## HfTaC2 [P4/mmm], (110) surface, 6.8 Å film
LDA results
density of states within about 0.2 eV of the Fermi level: 0.266 states/eV per atom

## manganese(II) selenite [Pnma], (100)-oriented surface, 6.0 Å thick
PBEsol results
remark: not the ground state
surface energy: 0.44 J/m2

## lithium nitride hydride [I41/a], (110)-oriented surface, 3.4 Å thick
PET-MAD-S 1.6 (machine-learned potential) results
surface energy: 0.80 J/m2

## TiTa3C4 [Pmmm], neutral V_Ta center (site 1 of 2), 32-site supercell, all Δμ = 0 relative to the elemental phases
PBE results
defect formation energy: 4.61 eV

## Zn2CuMn [P4/mmm]
PBEsol results
net moment: 0.68 μB/atom

## T2-MgAl2C2 [P-3m1], (10-11) surface, 10.5 Å film
r²SCAN results
surface energy: 1.62 J/m2

## MoNb2N3 [P-6m2]
WC results
density of states within about 0.4 eV of the Fermi level: 0.313 states/eV per atom

## zinc-blende Si0.5Ge0.5, (110)-oriented surface, H-terminated 7.9 Å slab
LDA results
ionization energy: 4.66 eV

## AgW4 [Fmmm], (010)-oriented surface, 8.9 Å thick
PBE results
density of states within about 0.2 eV of the Fermi level: 0.790 states/eV per atom

## ordered In0.5Ga0.5AlSe3 [R3]
PBEsol results
remark: doubtful
density of states within about 0.4 eV of the Fermi level: 0.026 states/eV per atom

## BiInBa2 [Amm2], (010)-oriented surface, 8.0 Å thick
PW91 results
work function: 2.90 eV

## MoTaSe4 [P-6m2], Bi_Se center (next to 3 Mo), site fraction 1/16
rev-vdW-DF2 results
remark: doubtful
density of states within about 0.4 eV of the Fermi level: 0.510 states/eV per atom

## alpha-quartz GeO2 [P3121], (0001) surface, 11.6 Å film
r2SCAN+rVV10 results
remark: doubtful: it includes the strain energy of another functional's geometry
surface energy: 0.64 J/m2

## HgSbAsO6 [P312]
PBE results
volume: 13.0 Å³/atom

## RuNiSi4 [P4/mmm]
PBEsol results
density of states within about 0.4 eV of the Fermi level: 0.325 states/eV per atom

## ordered InAl0.25Ga0.75O3 [R3]
PBE results
remark: doubtful
hole mass (harmonic mean over directions): 2.474 m_e

## zinc-blende indium monoantimonide, (110)-oriented surface, 4.7 Å thick
LDA results
ionization energy: 5.03 eV
expt.: ionisation energy 4.77 eV (single crystal, (110) face, photoelectric threshold)

## ordered LiAl0.5Ga0.5Te2 [I-4]
PBEsol results
hole mass (harmonic mean over directions): 0.378 m_e
shear modulus (Hill average): 12.34 GPa
Young's modulus (Hill average): 32.52 GPa
highest zone-centre vibration of the computed cell: 323.7 cm⁻¹
energy of mixing from LiGaTe2 and LiAlTe2 in the I-42d structure: 0.737 meV/atom
Poisson's ratio (Hill average): 0.318

## In3NPSb [P3m1], (11-20)-oriented surface, 4.0 Å thick
r²SCAN results
ionization energy: 5.34 eV

## GeSe2 [Fdd2], Sb substituting for Ge (site 1 of 2), 1 in 12
PBE+D3(BJ) results
net spin moment of the cell: 0.988 μB
largest spin moment on one atom: 0.182 μB

## thiogallate-type cadmium aluminum sulfide, Si_Al center (site 1 of 2), with 25% silicon
PBEsol results
lattice constant a: 5.885 Å
lattice constant c: 9.104 Å
mean distance from the doped site to its 4 nearest neighbours: 2.143 Å
change in volume per atom: 1.576 %

## ordered PdGe0.5Si0.5 [Pmn21], (100)-oriented surface, 5.2 Å thick
PBE results
work function: 4.49 eV

## Ir2CeSi2 [Cmme], Ge_Si center (5-fold site), site fraction 1/12
LDA results
remark: doubtful
net spin moment of the cell: 1.295 μB

## Bi2Sb4Te9 [C2/m]
PET-OMat-S+D3(BJ) (machine-learned potential) results
remark: without LO-TO splitting
top optical phonon: 159 cm-1